First-principles data

amorphous SiO<sub>2</sub> surface model (OH coverage = 4.1 nm⁻²), band of the bend of OH bonded to Si (mixed with the Si-O stretch of OH bonded to Si; motion of the slab's own bonds; the 3rd highest in wavenumber of 3 such; 2 modes per cell) at the reacting site before the step O-H* + SiMe3(NC4H8) → O-SiMe2(NC4H8)* + CH4, 1.5 nm² cell | r2SCAN+rVV10 (remark: one small patch, and a learned potential made the glass) | relative contribution of the named vibration to the band: 59 %